Cl-passivated 2×1 Si(100) surface with each dimer atom capped by a single Cl, one impact of a neutral 75 eV Ar atom, incident along the normal, aimed at a point 0.1 Å from the highest atom, which is Cl, on a line that passes 0.10 Å from Cl 1.9 Å above the top and 0.67 Å from Si at the top, slab at 0 K, at the moment of the greatest force on the projectile by r2SCAN molecular dynamics (remark: one trajectory, not a mean) → force experienced by the projectile 128.1 eV/Å, projectile distance to the closest chlorine atom 1.22 angstrom, E$_k$(projectile) 17.85 eV